r²SCAN gives Ba2Sn7 (space group R-3m) a number of electrons in occupied 5p states per Ba atom of 6.0, a Ba 5p-band center vs. E<sub>F</sub> (occupied states) of -14.50 eV, a number of electrons in occupied 5s states per Sn atom of 1.7, a Sn 5s-band center vs. E<sub>F</sub> (occupied states) of -6.74 eV, a number of electrons in occupied 5p states per Sn atom of 2.7 and a Sn 5p-band center vs. E<sub>F</sub> (occupied states) of -2.94 eV.

r2SCAN+rVV10 gives K2AgBr4 (space group P4/mmm) a number of electrons in occupied 3p states per K atom of 6.0, an occupied K 3p band centre relative to the VBM of -12.67 eV, a number of electrons in occupied 4d states per Ag atom of 9.6, an occupied Ag 4d band centre relative to the VBM of -3.87 eV, a number of electrons in occupied 4p states per Br atom of 5.6 and an occupied Br 4p band centre relative to the VBM of -2.02 eV.

r²SCAN gives Y<sub>3</sub>NiGa<sub>3</sub>Ge<sub>2</sub> (space group No. 189) an electric field gradient V<sub>zz</sub> at Y of -2.02 ×10²¹ V/m², an EFG asymmetry parameter η at the Y site of 0.61, an electric field gradient V<sub>zz</sub> at Ni of 1.34 ×10²¹ V/m², an EFG asymmetry parameter η at the Ni site of 0.00, a magnitude of the Ni quadrupole coupling constant of 5.25 MHz and a highest Ni NQR frequency of 2.63 MHz.

r²SCAN predicts that Ti2NbAuN (space group P4/mmm) has an unscreened Drude plasma energy of 2.39 eV, an unscreened plasma energy (minimum over polarisation directions) of 2.22 eV, an energy of the lowest-lying plasmon of 13.27 eV, a fraction of incident sunlight absorbed by an opaque specimen of 43 %, a daylight transmission at 10 nm thickness of 19 % and a width of the hyperbolic frequency range of 0.00 eV.

r2SCAN+U predicts that Mg30TiVO32 (space group P4/mmm) has a mean Mg Bader volume of 4.5 Å^3, a mean Ti Bader volume of 9.5 Å^3, a mean V Bader volume of 9.3 Å^3 and a mean O Bader volume of 14.0 Å^3.

r²SCAN gives Ti<sub>4</sub>NbIn<sub>5</sub> (space group No. 123) a rigidity modulus of 60.9 GPa, a Young's modulus of 152 GPa, a Poisson ratio of 0.25, a volumetric mass density of 7.41 g/cc, a K of 99.6 GPa and a universal anisotropy index (5G_V/G<sub>R</sub> + K<sub>V</sub>/K<sub>R</sub> − 6) of 0.66.

r2SCAN+rVV10 predicts that Rb2AuAs (space group Cmcm) has a stiffness matrix element C<sub>11</sub> of 49.1 GPa, a stiffness matrix element C<sub>12</sub> of 14.1 GPa, a stiffness matrix element C<sub>13</sub> of 6.6 GPa, a stiffness matrix element C<sub>22</sub> of 46.8 GPa, a stiffness matrix element C<sub>23</sub> of 22.5 GPa and a stiffness matrix element C<sub>33</sub> of 29.8 GPa.

r²SCAN predicts that VW<sub>3</sub>B<sub>4</sub> (space group No. 25) has a partial DOS of V 3d states at E<sub>F</sub> per eV and V atom of 1.10, a partial DOS of W 5d states at E<sub>F</sub> per eV and W atom of 0.59 and a partial DOS of B 2p states at E<sub>F</sub> per eV and B atom of 0.086.